Computed values

## activated complex of the insertion RhH(CO)₄(g) + GeH₂(g) → Rh(GeH₃)(CO)₄(g), singlet pathway
ωB97X-D3(BJ) results
Rh-H distance (breaking bond): 1.99 Å
Rh-H Mayer bond order (breaking bond): 0.24
Rh-Ge distance (forming bond): 2.83 Å
Rh-Ge Mayer bond order (forming bond): 0.52
Ge-H distance (forming bond): 1.58 Å
Ge-H Mayer bond order (forming bond): 0.66